Computed values

Crystal & Space group & System & Functional & Remark & ¹⁷⁷Hf Fermi contact hyperfine interaction [MHz] & ¹⁷⁷Hf dipolar HFC A$_{dip}$ (A∥ = A$_{iso}$ + 2A_dip) [MHz] \\
\hline
monoclinic hafnium oxide & - & defect pair of Si at the Hf position and Mg at the Hf position, charge -1, spin 1/2, about C1 symmetry, nucleus: Hf with 7 O at 2.06 to 2.24 Å, 3.06 Å from the atom with the most spin & HSE06 & this charge is never the stable one; the isotropic part lacks core polarization & -8.89 & -0.42 \\
aluminum nitride & - & defect pair of Zn at the Al position and Hf at the Al position, charge -1, spin 1/2, about Cs symmetry, nucleus: Hf with 5 N at 2.04 to 2.90 Å, part of the defect and with the most spin & PBEsol on HSE06 geometries & hardly checked against measurements for such a metal; the orbital term is left out, and may be large; the isotropic part lacks core polarization & 94.3 & 19.2 \\
HfSiO4 & I41/amd & F on O's site next to interstitial H, charge -1, spin 1/2, about C1 symmetry, nucleus: Hf with 7 O at 2.16 to 2.34 Å and 1 F at 2.26 Å, with the most spin & HSE06 & hardly checked against measurements for such a metal; this charge is never the stable one; the orbital term is left out, and may be large; the isotropic part lacks core polarization & -32.1 & -14.8 \\
HZO & Pc, #7 & defect pair of Si at the Hf position and Al at the Zr position, polar orthorhombic phase, Hf and Zr in alternate (001) planes, charge 0, spin 1/2, about C1 symmetry, nucleus: Hf with 7 O at 2.00 to 2.74 Å, 2.74 Å from the atom with the most spin & DD-PBE0 on HSE06 geometries & a lower, rearranged state exists; the isotropic part lacks core polarization & -4.88 & 0.17 \\
alpha-alumina & - & defect pair of an Al monovacancy and Hf at the Al position, charge +1, spin 3/2, about C1 symmetry, nucleus: Hf with 6 O at 1.92 to 2.25 Å, part of the defect, 4.34 Å from the atom with the most spin & PBEsol on HSE06 geometries & the ground state is unsure; the isotropic part lacks core polarization & -0.68 & 0.33 \\